DFT results

1. BeZn5Te6 (P3m1): DFT (PBEsol) frequency of the lowest Γ-point optical mode (negative values denote imaginary frequencies) 27.31 cm-1, mean high-frequency relative permittivity 8.642, isotropically averaged refractive index n(λ → ∞) 2.940
2. Be4SO3 (P-43m): r2SCAN+D4 electron band mass 0.46 mₑ